crystal  space group  theory  result
ordered K2.5Na0.5CeS3O12  No. 12  r2SCAN+U  rms displacement along one axis at 0 K (K) 0.064 Å; rms displacement along one axis at 0 K (Na) 0.065 Å; rms displacement along one axis at 0 K (Ce) 0.035 Å; rms displacement along one axis at 0 K (S) 0.044 Å; rms displacement along one axis at 0 K (O) 0.065 Å
BaSr3Te4  Pm-3m  r2SCAN+rVV10  rms displacement along one axis at 0 K (Ba) 0.039 Å; rms displacement along one axis at 0 K (Sr) 0.047 Å; rms displacement along one axis at 0 K (Te) 0.042 Å
BaSrMgP2  No. 36  r2SCAN+rVV10  rms displacement along one axis at 0 K (Ba) 0.041 Å; rms displacement along one axis at 0 K (Sr) 0.043 Å; rms displacement along one axis at 0 K (Mg) 0.058 Å; rms displacement along one axis at 0 K (P) 0.053 Å
WRh3  No. 194  DFT (r2SCAN)  rms displacement along one axis at 0 K (W) 0.027 Å; rms displacement along one axis at 0 K (Rh) 0.031 Å